Simulation summary

## LaTa2Ir2 (space group I4/mmm)
HSEsol results
elastic constant C33: 223.6 GPa
elastic constant C44: 54.64 GPa
Poisson's ratio ν_H in the Hill approximation: 0.338

## Ge2PV6 (space group P31m), neutral Ge_V (13-fold site), 27-atom cell, from the pure elements
rev-vdW-DF2 results
remark: doubtful: it includes the strain energy of another functional's geometry
defect formation enthalpy ΔH_f: 2.07 eV

## Si2Ta2V (space group P4/mbm), (100)-oriented surface, 12.9 Å film
PET-OMat-S (machine-learned potential) results
surface formation energy: 2.52 J/m2

## O6Sc3Zr (space group P21/m)
BEEF-vdW results
DOS near E_F (about ±0.4 eV): 0.109 states/eV per atom

## Cl6KNaOs (space group P312), Pb_Na, 1 in 6
PBEsol results
net spin magnetisation per cell: 11 μB
maximum local spin moment: 1.183 μB

## tungsten diarsenide (space group C2/m)
r²SCAN results
DOS near E_F (about ±0.4 eV): 0.378 states/eV per atom

## PtSe8Sn2Ta (space group P3m1)
rev-vdW-DF2 results
DOS near E_F (about ±0.4 eV): 0.265 states/eV per atom

## INpO (space group P4/nmm), two-dimensional crystal, 1 layer
rVV10 results
maximum local spin moment: 3.312 μB

## Ta3NbS8 (space group Imm2)
rev-vdW-DF2 results
ΔH_f: -1.21 eV/atom

## cotunnite-type manganese(II) fluoride, (001)-oriented surface, 13.7 Å film
HSEsol results
remark: not the ground state
CBM depth below vacuum: 3.36 eV

## AuNi2Sn2 (space group P3m1), neutral Ni_Au, 30-atom cell, from the pure elements
SevenNet-l3i5 (machine-learned potential) results
defect formation enthalpy ΔH_f: -0.24 eV

## diamond-cubic germanium, Nb_Ge, 1 in 32
PBEsol results
DOS near E_F (about ±0.4 eV): 0.198 states/eV per atom

## O7Sc2Zr2 (space group C2/m)
HSE06 results
lattice parameter along the a axis: 6.675 angstrom
lattice parameter b: 8.997 angstrom
unit cell dimension c: 5.482 angstrom
ρ_calc: 3.946 g/cm³
mean NN distance: 1.985 angstrom
angle between the a and c axes of the conventional cell: 100.7 °

## CdLiRbSe2 (space group I-4m2)
PBEsol results
calculated bandgap: 1.46 eV

## Ir3Cu4Al3 (space group P2/m), (100) surface, 22.5 Å film
vdW-DF-C09 results
remark: doubtful: the cells may differ in a second way, such as a distortion that only some of them made, so their differences needn't come from the stated change
work function Φ: 4.49 eV

## Ba3HfFe2O9 (space group P-3m1)
HSE06 results
maximum local spin moment: 3.767 μB

## Cr2Co2Ni3Pt (space group Fmmm)
r²SCAN results
remark: doubtful
polycrystalline shear modulus in the Voigt-Reuss-Hill approximation: 72.52 GPa
Hill-averaged Young's modulus: 182.5 GPa
frequency of the highest optical mode at Γ in the computed cell: 311.4 cm-1
ΔH_mix relative to CrCoPt2 (P4/mmm) and CrCoNi2 (P4/mmm): 10.54 meV per atom
Poisson's ratio ν_H in the Hill approximation: 0.258
v_L (polycrystal): 4.605 km s⁻¹

## SnGe2 (space group I41/amd), (001) surface, 9.0 Å film, hydrogen-capped
HSE06 results
calculated direct band gap: 1.361 eV

## AlBa2Ga3Se8 (space group Pm)
r²SCAN results
average distance between Ga and its 4 nearest neighbours: 2.425 angstrom
average distance between Al and its 4 nearest neighbours: 2.405 angstrom

## AlGaLi2Se4 (space group P-42m)
HSE06 results
atomic volume: 23.0 Å³/atom

## GaNiO3 (space group R-3)
HSE03 results
net magnetic moment μ: 0.20 μ_B/atom

## C8Nb10ScTa5 (space group Cm), far pair
r²SCAN results
remark: doubtful
defect–defect interaction energy (negative if attractive): 0.061 eV

## AlPSZn (space group R3m), (11-20)-oriented surface, 9.6 Å film
HISS results
ionization potential: 6.63 eV

## Ca5S6Sr (space group C2/m), (010)-oriented surface, 18.1 Å film
rev-vdW-DF2 results
calculated direct band gap: 1.876 eV

## GaNi2Y (space group R-3m)
AM05 results
calculated bandgap: 0.00 eV

## TiAlCu3 (space group R3m)
GAM results
remark: doubtful: it includes the strain energy of another functional's geometry
ΔH_f: -0.06 eV/atom

## CrB-type niobium monoboride (space group Cmcm), Mg_Nb, 1 in 14
OFR2 results
DOS near E_F (about ±0.4 eV): 0.270 states/eV per atom

## corundum-type indium sulfide, Cr_In, 1 in 12
GW (G₀W₀@r²SCAN) results
calculated widest gap in the density of states around E_F: 1.501 eV
calculated gap between the highest occupied and lowest unoccupied levels: 1.501 eV
observed: undoped In2S3 (β, I41/amd): band gap = 2.0 eV

## NbSbZr (space group Pnma), neutral V_Zr, 24-atom cell
PBEsol results
DOS near E_F (about ±0.4 eV): 0.468 states/eV per atom

## Pt4S4Se3Te (space group Pm), neutral S_Pt (site 2 of 4), 24-atom cell
HSE06+D3(BJ) results
DOS near E_F (about ±0.4 eV): 0.092 states/eV per atom

## Cs2I6Th (space group P-3m1), (10-10)-oriented surface, 7.2 Å film
HSE06 results
mean NN distance: 3.255 angstrom
geometric slab thickness excluding atomic radii: 4.848 angstrom
min. internuclear distance: 3.042 angstrom

## CaClInO2 (space group C2/m), (100)-oriented surface, 10.8 Å film
HSE06 results
ionization potential: 7.28 eV